DFT results

compound & symmetry & theory & remark & me* [m_e] \\
\hline
tetragonal Sr2ZrO2Te2 & I4/mmm & LDA & doubtful & 0.41 \\